Calculated properties

When NiSi (Pnma) (MnP-type structure, axes b < a < c, in tension along [110], other stresses relaxed) is calculated with RPBE (remark: not well converged with the k-mesh, so an early peak may not be real), the true stress at 1% tensile strain is 2.51 GPa, the true stress at 2.5% tensile strain is 5.73 GPa, the true stress at 5% tensile strain is 10.2 GPa, the true stress at 6.2% tensile strain is 12.0 GPa, the true stress at 6.9% tensile strain is 12.5 GPa and the true stress at 7.5% tensile strain is 12.8 GPa.
When iridium (Ir) (Fm3̄m) (uniaxial strain ⊥ (100), zero transverse strain) is calculated with RPBE (remark: past the first instability in r2SCAN), the true stress at 12% tensile strain is 43.6 GPa, the true stress at 15% tensile strain is 48.0 GPa, the true stress at 18% tensile strain is 50.5 GPa, the true stress at 21% tensile strain is 51.5 GPa, the true stress at 24% tensile strain is 51.4 GPa and the true stress at 27% tensile strain is 50.6 GPa.